Relaxed structures from a DFT study of an extra C atom in amorphous TaC

They can include metastable forms, forms that only their symmetry keeps from distorting, and reference structures, such as a clean host or a free molecule. Many lattices were held, and may come from another functional. Learned potentials proposed many of the starting structures, and made any amorphous part.

A cell of the glass with one added C atom (57 C and 56 Ta atoms), relaxed in r2SCAN:
113
Lattice="11.1527 -0.0634 0.2168 -0.0593 11.1274 -0.2813 0.2111 -0.2767 11.0504" pbc="T T T"
Ta 2.428 2.933 0.248
C 3.169 6.032 0.328
Ta 9.792 6.436 0.326
C 10.81 8.427 0.44
Ta 5.279 2.325 0.536
Ta 10.991 0.647 0.669
Ta 8.109 1.381 0.708
Ta 7.856 4.199 0.671
Ta 4.132 8.077 0.792
Ta 5.942 10.441 0.976
C 0.521 2.684 1.16
Ta 5.073 5.323 1.159
Ta 9.048 9.382 1.248
C 2.783 5.243 1.47
C 1.103 10.95 1.476
C 9.915 4.603 1.627
Ta 7.074 7.356 1.577
C 2.173 8.276 1.597
C 3.549 2.164 1.893
C 6.399 1.249 2.123
C 9.348 0.454 2.276
Ta 0.82 4.854 2.263
C 7.007 5.217 2.382
C 9.136 7.404 2.379
Ta 0.132 7.969 2.365
C 5.014 7.183 2.475
C 7.185 9.358 2.472
Ta 9.867 2.577 2.725
Ta 1.636 1.731 2.79
Ta 2.391 9.989 2.884
Ta 3.608 3.959 3.068
Ta 6.84 3.148 3.177
Ta 4.598 1.093 3.349
Ta 8.887 5.458 3.302
Ta 2.969 7.134 3.353
Ta 10.57 10.758 3.369
Ta 7.588 0.113 3.645
Ta 5.372 9.077 3.599
C 0.834 6.476 3.73
C 1.642 3.62 3.844
Ta 5.868 6.024 4.114
Ta 8.437 8.412 4.197
C 2.648 0.691 4.313
C 11.038 1.551 4.302
C 8.85 3.44 4.314
C 4.958 2.881 4.466
C 3.203 8.909 4.502
C 3.8 5.699 4.745
C 5.655 10.954 4.69
C 8.992 10.548 4.905
C 5.946 3.833 5.01
Ta 1.806 5.102 5.224
C 8.644 6.351 5.253
C 6.123 7.948 5.263
Ta 3.554 10.786 5.531
Ta 9.399 1.683 5.692
Ta 1.354 2.03 5.657
Ta 11.082 7.323 5.691
Ta 6.108 1.692 5.923
Ta 7.76 4.243 5.89
Ta 4.047 7.649 6.035
C 9.057 7.321 6.261
Ta 4.464 4.497 6.374
Ta 6.188 9.778 6.462
C 2.571 3.518 6.601
C 0.286 5.742 6.615
Ta 9.632 9.542 6.676
Ta 6.949 6.841 6.895
C 2.016 0.636 7.098
C 7.805 2.203 7.093
C 10.797 2.535 7.08
C 0.439 8.786 7.085
C 4.272 9.555 7.343
C 5.099 1.218 7.605
C 4.973 6.259 7.607
C 3.537 6.185 7.749
C 7.687 9.147 7.742
C 7.831 5.005 7.837
Ta 0.845 4.16 7.877
Ta 1.585 7.025 7.897
Ta 2.087 9.923 7.853
Ta 3.287 2.208 8.147
Ta 9.797 5.987 8.238
Ta 0.354 1.176 8.409
Ta 9.214 3.184 8.393
C 8.767 8.862 8.621
Ta 6.345 2.788 8.654
Ta 4.197 8.033 8.872
Ta 8.401 0.069 9.094
Ta 5.061 -0.003 9.371
C 1.483 2.731 9.421
C 0.405 5.795 9.444
C 8.827 7.538 9.437
C 2.494 3.775 9.456
Ta 4.209 4.959 9.504
C 2.167 8.47 9.492
Ta 10.813 9.102 9.508
C 1.006 10.831 9.515
Ta 7.273 5.689 9.732
Ta 6.772 8.552 9.759
C 9.714 1.676 9.916
C 6.732 1.162 10.007
C 9.228 4.648 10.04
C 3.651 1.049 10.335
C 5.543 6.764 10.346
C 6.038 3.942 10.488
C 4.789 9.468 10.476
C 9.368 10.386 10.533
Ta 10.82 3.303 10.792
Ta 1.595 7.058 10.822
C 8.338 7.463 10.818
Ta 2.665 10.208 10.8
C 7.933 10.177 10.793

A cell of the glass after its guest was taken out (56 C and 56 Ta atoms), relaxed in r2SCAN:
112
Lattice="11.1527 -0.0634 0.2168 -0.0593 11.1274 -0.2813 0.2111 -0.2767 11.0504" pbc="T T T"
Ta 2.423 2.985 0.249
C 3.186 6.031 0.328
Ta 9.801 6.42 0.326
C 10.801 8.414 0.43
Ta 5.253 2.317 0.555
Ta 7.845 4.163 0.643
Ta 11.012 0.632 0.68
Ta 8.174 1.359 0.743
Ta 4.155 8.072 0.801
Ta 5.951 10.476 0.935
Ta 5.088 5.293 1.141
C 0.528 2.677 1.169
Ta 9.042 9.383 1.232
C 2.787 5.239 1.463
C 1.105 10.946 1.492
C 9.92 4.595 1.636
Ta 7.077 7.364 1.585
C 2.19 8.315 1.574
C 3.551 2.166 1.877
C 6.413 1.267 2.107
C 9.354 0.445 2.281
Ta 0.82 4.868 2.266
C 7.002 5.212 2.36
C 9.141 7.413 2.396
Ta 0.125 7.977 2.362
C 5.017 7.183 2.476
C 7.176 9.371 2.464
Ta 9.87 2.571 2.735
Ta 1.65 1.743 2.788
Ta 2.396 9.996 2.893
Ta 3.618 3.97 3.076
Ta 6.839 3.153 3.168
Ta 8.866 5.455 3.279
Ta 4.608 1.107 3.351
Ta 2.975 7.154 3.351
Ta 10.562 10.753 3.384
Ta 7.589 0.114 3.631
Ta 5.369 9.096 3.619
C 0.829 6.493 3.733
C 1.649 3.63 3.84
Ta 5.863 6.046 4.106
Ta 8.39 8.38 4.238
C 2.674 0.72 4.314
C 11.041 1.541 4.309
C 8.842 3.422 4.317
C 4.957 2.894 4.466
C 3.191 8.919 4.514
C 3.809 5.715 4.74
C 8.967 10.524 4.898
C 5.706 -0.154 4.968
C 5.95 3.851 4.984
Ta 1.817 5.111 5.219
C 8.571 6.313 5.249
C 6.125 7.99 5.277
Ta 3.544 10.794 5.534
Ta 9.41 1.671 5.719
Ta 1.361 2.019 5.666
Ta 11.087 7.353 5.713
Ta 6.097 1.709 5.926
Ta 7.748 4.245 5.888
Ta 4.054 7.67 6.032
C 9.083 7.255 6.268
Ta 4.479 4.5 6.384
Ta 6.166 9.864 6.516
C 2.58 3.517 6.591
C 0.301 5.745 6.617
Ta 9.641 9.624 6.703
Ta 6.969 6.9 6.887
C 2.018 0.629 7.106
C 7.8 2.167 7.11
C 10.801 2.566 7.076
C 0.432 8.781 7.116
C 4.266 9.549 7.361
C 5.178 1.117 7.638
C 4.974 6.279 7.601
C 3.537 6.204 7.734
C 7.704 9.095 7.71
Ta 0.849 4.144 7.862
C 7.749 4.966 7.851
Ta 1.578 7.03 7.905
Ta 2.103 9.932 7.886
Ta 3.324 2.198 8.133
Ta 9.786 5.944 8.232
Ta 0.33 1.153 8.388
Ta 9.188 3.168 8.384
Ta 6.274 2.896 8.566
C 8.76 8.819 8.618
Ta 4.188 8.024 8.894
Ta 8.518 0.045 9.029
Ta 5.036 0.005 9.429
C 1.482 2.738 9.428
C 2.509 3.768 9.417
C 0.398 5.798 9.427
C 8.799 7.495 9.431
Ta 4.21 4.969 9.486
C 2.155 8.463 9.499
Ta 10.828 9.095 9.516
C 1.016 10.844 9.529
Ta 7.256 5.676 9.735
Ta 6.779 8.562 9.769
C 9.64 1.677 9.913
C 9.222 4.634 10.042
C 3.65 1.097 10.33
C 5.537 6.769 10.325
C 6.043 3.881 10.473
C 4.782 9.461 10.491
C 9.385 10.362 10.527
C 7.923 10.238 10.731
Ta 10.806 3.259 10.813
Ta 1.608 7.034 10.836
C 8.34 7.455 10.825
Ta 2.654 10.149 10.816

A cell of the glass with one added C atom (57 C and 56 Ta atoms), relaxed in r2SCAN:
113
Lattice="11.1527 -0.0634 0.2168 -0.0593 11.1274 -0.2813 0.2111 -0.2767 11.0504" pbc="T T T"
Ta 2.554 10.571 -0.2
Ta 2.458 2.984 0.284
C 3.139 5.999 0.335
Ta 9.823 6.44 0.338
C 10.842 8.493 0.412
Ta 5.302 2.359 0.503
Ta 11.026 0.627 0.688
Ta 8.104 1.424 0.677
Ta 7.893 4.19 0.658
Ta 4.098 8.191 0.784
Ta 5.995 10.479 0.927
C 0.557 2.684 1.197
Ta 5.055 5.346 1.164
Ta 9.063 9.4 1.17
C 2.804 5.205 1.494
Ta 7.048 7.385 1.523
C 1.117 10.94 1.516
C 9.941 4.612 1.649
C 2.132 8.161 1.694
C 3.569 2.149 1.903
C 4.182 10.217 1.954
C 6.445 1.277 2.083
C 9.376 0.46 2.225
Ta 0.852 4.832 2.318
C 9.121 7.42 2.345
C 7.012 5.238 2.364
Ta 0.112 7.945 2.368
C 7.178 9.363 2.433
C 5 7.198 2.46
Ta 9.876 2.582 2.697
Ta 1.642 1.739 2.799
Ta 2.406 9.971 2.925
Ta 3.649 3.933 3.098
Ta 6.825 3.168 3.158
Ta 4.624 1.014 3.288
Ta 8.883 5.458 3.262
Ta 2.981 7.12 3.398
Ta 10.563 10.751 3.355
Ta 7.644 0.112 3.573
Ta 5.357 9.096 3.588
C 0.828 6.458 3.76
C 1.674 3.607 3.879
Ta 5.896 6.046 4.118
Ta 8.418 8.396 4.184
C 2.694 0.712 4.345
C 11.035 1.531 4.315
C 8.844 3.401 4.291
C 4.986 2.877 4.499
C 3.194 8.904 4.57
C 5.671 10.944 4.677
C 3.844 5.679 4.772
C 8.94 10.506 4.867
C 5.988 3.824 5.013
C 8.559 6.298 5.224
Ta 1.834 5.093 5.253
C 6.139 7.945 5.262
Ta 3.567 10.829 5.6
Ta 1.369 1.992 5.68
Ta 11.15 7.38 5.719
Ta 9.465 1.561 5.789
Ta 6.142 1.658 5.91
Ta 7.801 4.193 5.893
Ta 4.076 7.638 6.059
C 9.124 7.235 6.212
Ta 4.488 4.452 6.399
Ta 6.237 9.754 6.429
C 2.576 3.501 6.618
Ta 9.701 9.611 6.644
C 0.362 5.773 6.654
Ta 7.005 6.841 6.867
C 2.025 0.622 7.146
C 7.833 2.148 7.124
C 10.809 2.582 7.095
C 0.503 8.807 7.133
C 4.345 9.593 7.343
C 5.06 1.375 7.569
C 5.028 6.21 7.623
C 3.575 6.162 7.742
C 7.763 9.094 7.681
C 7.877 4.97 7.843
Ta 0.863 4.141 7.889
Ta 1.65 7.056 7.927
Ta 2.172 9.916 7.928
Ta 3.24 2.203 8.199
Ta 9.85 5.967 8.252
Ta 0.335 1.148 8.375
Ta 9.238 3.179 8.421
Ta 6.38 2.825 8.631
C 8.833 8.837 8.565
Ta 8.315 0.068 8.909
Ta 4.313 8.006 8.854
Ta 5.106 0.026 9.32
C 8.873 7.528 9.41
C 1.481 2.726 9.459
C 2.491 3.798 9.478
Ta 4.229 4.978 9.496
C 0.419 5.847 9.456
Ta 10.814 9.175 9.454
C 1.064 10.85 9.546
C 2.344 8.482 9.58
Ta 7.301 5.69 9.73
Ta 6.859 8.593 9.732
C 6.8 1.2 9.968
C 9.259 4.636 10.059
C 3.705 1.092 10.333
C 5.612 6.809 10.442
C 4.899 9.493 10.366
C 9.383 10.596 10.396
C 6.068 3.965 10.492
C 7.996 10.214 10.698
Ta 1.612 7.097 10.843
C 8.412 7.484 10.799
Ta 10.918 3.349 10.86

A cell of the glass after its guest was taken out (56 C and 56 Ta atoms), relaxed in r2SCAN:
112
Lattice="11.1527 -0.0634 0.2168 -0.0593 11.1274 -0.2813 0.2111 -0.2767 11.0504" pbc="T T T"
Ta 2.474 2.972 0.267
C 3.215 6.024 0.331
Ta 9.828 6.45 0.318
C 10.825 8.459 0.405
Ta 5.302 2.329 0.529
Ta 11.02 0.643 0.692
Ta 8.074 1.389 0.715
Ta 7.928 4.159 0.668
Ta 4.171 8.06 0.793
Ta 5.95 10.433 0.966
C 0.572 2.694 1.172
Ta 5.12 5.299 1.165
Ta 9.065 9.413 1.195
C 2.835 5.247 1.478
C 1.118 10.954 1.5
C 9.955 4.617 1.641
Ta 7.094 7.382 1.578
C 2.215 8.312 1.575
C 3.578 2.175 1.908
C 6.423 1.251 2.121
C 9.371 0.461 2.257
Ta 0.858 4.876 2.252
Ta 0.157 8.008 2.344
C 7.039 5.232 2.366
C 9.162 7.426 2.367
C 5.045 7.183 2.482
C 7.207 9.372 2.465
Ta 9.89 2.599 2.69
Ta 1.663 1.741 2.786
Ta 2.438 9.995 2.889
Ta 3.64 3.974 3.092
Ta 6.857 3.168 3.176
Ta 4.632 1.107 3.348
Ta 8.904 5.468 3.275
Ta 2.998 7.147 3.35
Ta 10.584 10.77 3.369
Ta 7.627 0.127 3.613
Ta 5.398 9.092 3.621
C 0.851 6.501 3.715
C 1.661 3.634 3.842
Ta 5.899 6.044 4.126
Ta 8.451 8.408 4.194
C 2.685 0.712 4.324
C 11.057 1.558 4.299
C 8.873 3.422 4.303
C 4.991 2.899 4.477
C 3.228 8.923 4.509
C 3.832 5.712 4.746
C 5.684 10.963 4.699
C 8.995 10.533 4.896
C 5.986 3.851 5.018
Ta 1.831 5.11 5.223
C 8.58 6.322 5.237
C 6.135 7.969 5.279
Ta 3.571 10.804 5.549
Ta 9.443 1.661 5.721
Ta 1.375 2.021 5.663
Ta 11.126 7.343 5.693
Ta 6.132 1.694 5.933
Ta 7.806 4.223 5.896
Ta 4.054 7.657 6.041
C 9.096 7.274 6.232
Ta 4.488 4.498 6.381
Ta 6.196 9.801 6.492
C 2.59 3.519 6.597
C 0.319 5.743 6.619
Ta 9.675 9.543 6.657
Ta 6.981 6.861 6.883
C 2.043 0.653 7.126
C 7.83 2.176 7.104
C 10.807 2.548 7.088
C 0.467 8.784 7.097
C 4.283 9.554 7.347
C 5.123 1.185 7.599
C 4.999 6.269 7.601
C 7.726 9.076 7.728
C 3.563 6.185 7.751
Ta 0.871 4.141 7.875
C 7.848 4.968 7.851
Ta 1.606 7.032 7.899
Ta 2.121 9.929 7.878
Ta 3.323 2.217 8.158
Ta 9.818 5.955 8.234
Ta 0.386 1.192 8.391
Ta 9.234 3.156 8.431
C 8.813 8.815 8.605
Ta 6.374 2.81 8.656
Ta 4.209 8.036 8.884
Ta 8.295 -0.003 8.998
Ta 5.075 -0.002 9.379
C 1.536 2.717 9.419
C 0.438 5.785 9.44
C 8.86 7.505 9.437
C 2.518 3.796 9.461
Ta 4.255 4.974 9.495
C 2.169 8.485 9.494
Ta 10.832 9.152 9.501
C 1.019 10.87 9.529
Ta 7.314 5.666 9.743
Ta 6.8 8.549 9.768
C 6.786 1.163 10.004
C 9.278 4.62 10.053
C 3.683 1.067 10.344
C 5.581 6.764 10.319
C 9.359 10.556 10.449
C 6.086 3.929 10.496
C 4.807 9.459 10.48
Ta 10.967 3.386 10.829
Ta 1.626 7.065 10.826
C 8.37 7.457 10.818
Ta 2.677 10.183 10.815
C 7.945 10.177 10.768

A cell of the glass after its guest was taken out (56 C and 56 Ta atoms), relaxed in r2SCAN:
112
Lattice="11.1527 -0.0634 0.2168 -0.0593 11.1274 -0.2813 0.2111 -0.2767 11.0504" pbc="T T T"
Ta 2.482 2.97 0.265
C 3.221 6.022 0.329
Ta 9.82 6.463 0.308
C 10.82 8.457 0.409
Ta 5.304 2.325 0.529
Ta 11.023 0.649 0.693
Ta 8.071 1.385 0.716
Ta 7.932 4.159 0.669
Ta 4.169 8.057 0.793
Ta 5.947 10.43 0.967
C 0.573 2.7 1.162
Ta 5.122 5.297 1.167
Ta 9.062 9.42 1.203
C 2.838 5.245 1.473
C 1.117 10.955 1.496
C 9.955 4.622 1.637
Ta 7.096 7.383 1.588
C 2.212 8.313 1.574
C 3.58 2.174 1.909
C 6.423 1.249 2.122
Ta 0.858 4.88 2.243
C 9.37 0.464 2.259
Ta 0.155 8.006 2.347
C 7.04 5.228 2.367
C 9.16 7.437 2.375
C 5.044 7.183 2.482
C 7.204 9.376 2.468
Ta 9.891 2.604 2.688
Ta 1.663 1.739 2.78
Ta 2.436 9.994 2.887
Ta 3.639 3.973 3.091
Ta 6.867 3.166 3.181
Ta 4.632 1.108 3.347
Ta 8.909 5.478 3.277
Ta 2.998 7.148 3.35
Ta 10.583 10.773 3.37
Ta 7.627 0.132 3.616
Ta 5.397 9.094 3.621
C 0.851 6.502 3.717
C 1.656 3.638 3.835
Ta 5.896 6.038 4.122
Ta 8.431 8.411 4.212
C 2.686 0.712 4.321
C 11.06 1.564 4.295
C 8.878 3.429 4.3
C 4.994 2.899 4.476
C 3.229 8.921 4.507
C 3.829 5.713 4.746
C 5.684 10.965 4.701
C 8.998 10.54 4.901
C 5.987 3.855 5.014
Ta 1.827 5.109 5.221
C 8.607 6.326 5.245
C 6.148 7.971 5.275
Ta 3.571 10.799 5.545
Ta 9.438 1.676 5.713
Ta 1.376 2.022 5.658
Ta 11.108 7.325 5.694
Ta 6.135 1.697 5.931
Ta 7.809 4.23 5.896
Ta 4.067 7.659 6.036
C 9.084 7.278 6.254
Ta 4.488 4.497 6.374
Ta 6.195 9.807 6.503
C 2.593 3.516 6.592
C 0.312 5.734 6.619
Ta 9.68 9.54 6.66
Ta 6.972 6.853 6.882
C 2.044 0.652 7.122
C 7.835 2.185 7.099
C 10.809 2.545 7.087
C 0.475 8.775 7.08
C 4.278 9.55 7.348
C 5.133 1.171 7.6
C 4.988 6.27 7.601
C 3.553 6.19 7.741
C 7.731 9.083 7.736
Ta 0.876 4.136 7.873
C 7.836 4.961 7.857
Ta 1.596 7.023 7.906
Ta 2.117 9.926 7.872
Ta 3.331 2.212 8.153
Ta 9.811 5.948 8.238
Ta 0.395 1.193 8.389
Ta 9.239 3.147 8.441
C 8.821 8.809 8.607
Ta 6.376 2.814 8.655
Ta 4.197 8.038 8.886
Ta 8.298 -0.009 9.009
Ta 5.079 -0.005 9.381
C 1.547 2.699 9.412
C 0.44 5.767 9.449
C 8.861 7.501 9.444
C 2.512 3.795 9.46
Ta 4.252 4.978 9.491
C 2.15 8.486 9.491
Ta 10.841 9.145 9.512
C 1.016 10.872 9.529
Ta 7.308 5.665 9.748
Ta 6.794 8.547 9.767
C 6.792 1.169 10.002
C 9.274 4.623 10.053
C 3.688 1.068 10.342
C 5.571 6.764 10.304
C 6.08 3.927 10.497
C 4.802 9.456 10.482
C 9.362 10.552 10.454
Ta 10.997 3.432 10.818
Ta 1.624 7.06 10.829
C 8.354 7.456 10.82
Ta 2.674 10.183 10.813
C 7.945 10.173 10.771

A cell of the glass with one added C atom (57 C and 56 Ta atoms), relaxed in r2SCAN:
113
Lattice="11.0923 0.0934 0.0204 0.0933 11.0498 0.0269 0.0204 0.0267 11.0192" pbc="T T T"
Ta 3.993 6.219 0.038
Ta 7.056 5.029 0.138
C 8.507 0.12 0.357
C 7.13 2.705 0.359
Ta 1.96 9.7 0.526
Ta 10.082 4.299 0.591
C 6.015 9.937 0.631
Ta 0.926 6.879 0.842
C 3.75 8.24 1.095
Ta 0.722 1.514 1.219
Ta 8.961 7.023 1.203
Ta 10.191 9.835 1.25
C 5.496 5.46 1.437
Ta 5.978 7.715 1.458
C 2.541 5.559 1.594
Ta 8.894 1.971 1.735
C 2.394 0.205 1.771
Ta 3.563 1.992 1.958
C 8.12 4.526 1.964
Ta 4.334 10.188 1.974
C 5.41 1.003 2.143
C 10.625 5.987 2.106
C 0.947 8.63 2.098
Ta 7.21 10.681 2.236
Ta 6.391 2.943 2.408
C 10.728 3.19 2.439
C 10.594 0.429 2.619
C 8.992 8.693 2.696
Ta 4.118 4.816 2.889
C 7.732 7.958 2.901
Ta 2.987 7.55 2.986
Ta 1.247 4.684 3.079
Ta 6.897 5.838 3.284
C 9.418 0.577 3.418
Ta 9.537 4.647 3.517
C 4.934 6.803 3.495
Ta 1.606 10.127 3.517
C 2.584 2.992 3.655
Ta 10.88 7.658 3.698
C 3.956 9.557 3.881
Ta 10.949 2.022 4.227
Ta 4.939 0.553 4.305
C 5.72 4.064 4.251
C 6.913 10.52 4.343
C 3.163 1.921 4.356
Ta 6.069 8.456 4.351
C 2.779 5.447 4.503
C 1.692 8.254 4.643
Ta 8.917 9.807 4.596
Ta 7.965 1.444 4.686
C 6.108 2.694 4.662
C 10.812 5.805 4.871
C 0.471 0.035 5.077
C 9.238 3.074 5.151
C 6.838 6.626 5.449
Ta 4.692 5.902 5.587
Ta 7.408 4.221 5.658
Ta 2.555 3.627 5.783
Ta 1.606 6.421 5.836
C 9.957 8.456 5.76
Ta 3.523 9.041 5.845
Ta 8.936 6.717 5.943
C 0.808 2.419 6.137
Ta 2.301 0.835 6.15
Ta 0.707 9.337 6.212
C 4.417 0.085 6.282
Ta 10.492 4.302 6.43
Ta 6.548 10.258 6.536
C 8.552 11.12 6.553
Ta 5.411 2.163 6.7
Ta 10.368 0.972 6.793
C 6.706 6.178 6.856
C 3.445 7.05 6.932
C 4.256 4.027 7
C 1.245 4.751 7.269
C 7.117 3.264 7.617
C 9.523 5.751 7.73
Ta 9.421 9.382 7.76
Ta 5.279 7.632 7.917
C 9.802 2.499 8.097
C 7.22 8.866 8.114
Ta 7.693 1.266 8.232
C 2.42 1.2 8.349
Ta 5.828 4.786 8.277
Ta 2.914 5.343 8.29
C 0.331 8.668 8.278
Ta 4.204 10.852 8.335
Ta 0.964 2.811 8.381
Ta 2.349 8.077 8.541
C 6.035 9.597 8.615
C 5.52 1.412 8.78
Ta 8.681 4.07 8.837
Ta 7.989 6.869 8.819
Ta 3.824 2.683 8.911
Ta 1.113 10.707 8.87
Ta 10.857 6.834 9.135
C 2.852 9.803 9.645
C 4.321 4.58 9.862
C 1.852 6.339 9.912
C 9.394 8.381 10.001
C 8.036 0.378 10.059
Ta 9.992 1.519 10.074
C 6.142 7.181 10.142
Ta 4.686 8.974 10.315
Ta 7.527 9.347 10.302
C 9.082 5.754 10.38
C 0.48 2.94 10.511
C 8.438 3.041 10.78
C 0.388 10.965 10.816
Ta 5.689 1.195 10.878
C 10.451 8.127 10.911
C 3.814 2.365 10.998
Ta 2.325 3.946 10.991

A cell of the glass with one added C atom (57 C and 56 Ta atoms), relaxed in r2SCAN:
113
Lattice="11.2233 -0.0513 -0.0005 -0.0478 10.938 -0.0806 0.0015 -0.0796 11.1271" pbc="T T T"
Ta 1.588 2.771 0.082
C 1.756 9.226 0.113
C 8.53 1.934 0.156
Ta 7.328 4.011 0.252
C 5.805 0.286 0.428
C 0.412 1.142 0.383
C 4.863 8.447 0.417
C 8.828 9.145 0.354
Ta 0.79 5.64 0.526
C 10.908 10.835 0.58
Ta 4.423 1.944 0.753
Ta 10.92 8.65 0.787
Ta 3.745 4.883 0.944
Ta 6.196 6.839 1.112
C 8.048 8.15 1.09
C 11.122 3.607 1.217
Ta 2.973 7.793 1.46
Ta 1.9 0.016 1.631
Ta 7.195 1.291 1.592
C 7.915 5.427 1.671
C 5.954 2.98 1.836
C 2.864 2.873 1.893
Ta 10.325 1.599 2.062
Ta 5.04 9.949 2.16
C 2.057 5.849 2.264
Ta 9.682 4.492 2.434
C 4.812 6.156 2.536
Ta 8.419 9.806 2.511
C 3.321 1.701 2.667
Ta 1.38 3.892 2.81
C 2.983 9.604 2.824
C 10.336 8.6 2.868
Ta 8.59 7.031 2.986
Ta 6.314 4.626 3.153
C 6.667 0.177 3.323
Ta 0.396 6.998 3.339
C 0.67 0.974 3.419
C 9.483 2.823 3.653
Ta 5.269 2.006 3.753
Ta 3.335 5.777 3.999
Ta 5.854 7.519 4.01
Ta 2.557 0.319 4.249
C 10.077 5.787 4.186
C 7.933 8.542 4.252
C 4.511 4.072 4.403
Ta 10.732 10.155 4.399
Ta 8.207 1.251 4.489
C 6.954 3.055 4.593
C 7.253 5.921 4.708
Ta 3.073 8.614 4.725
C 1.55 3.809 4.869
Ta 11.078 2.264 4.957
Ta 8.618 4.235 5.131
C 1.74 6.902 5.082
Ta 5.851 10.407 5.084
C 7.148 8.696 5.405
C 1.328 9.847 5.443
C 4.5 3.218 5.522
C 4.529 6.996 5.507
C 9.852 0.701 5.764
Ta 8.988 7.136 5.859
Ta 5.618 5.125 5.961
Ta 0.373 5.313 5.978
C 4.01 10.523 5.974
C 1.725 3.185 6.085
C 9.982 8.976 6.26
C 7.263 0.557 6.49
Ta 0.591 8.122 6.548
Ta 3.413 1.764 6.557
Ta 6.355 2.449 6.633
C 10.162 3.688 6.762
C 9.619 5.127 6.975
Ta 3.079 6.842 7.027
Ta 5.935 7.831 7.048
Ta 8.164 9.778 7.076
Ta 11.053 10.776 7.205
Ta 9.033 1.911 7.412
Ta 2.642 9.877 7.405
C 1.209 6.233 7.833
C 7.92 7.532 7.752
C 1.811 0.849 7.904
Ta 0.759 2.682 7.943
C 4.272 5.329 8.009
Ta 5.45 10.577 8.011
C 4.99 1.879 8.087
C 5.679 5.833 8.117
Ta 7.827 5.123 8.173
C 4.224 8.543 8.348
C 0.549 9.209 8.399
C 7.431 3.04 8.56
C 10.422 1.238 8.946
Ta 10.695 5.476 8.873
C 8.2 7.189 9.032
C 7.444 10.356 9.025
Ta 5.341 3.863 9.198
Ta 2.501 4.779 9.152
Ta 3.406 1.412 9.323
Ta 1.44 7.7 9.53
C 0.633 4.031 9.746
Ta 6.811 1.425 9.783
Ta 4.544 6.85 9.82
Ta 0.985 10.776 9.766
C 8.937 4.632 10.004
Ta 3.65 9.548 10.239
Ta 9.196 0.005 10.346
C 5.041 0.237 10.305
Ta 10.074 2.927 10.36
C 3.59 3.309 10.408
C 10.889 6.97 10.436
C 2.685 6.212 10.742
Ta 8.846 6.557 10.812
C 5.663 5.287 10.866
Ta 6.763 9.364 10.887
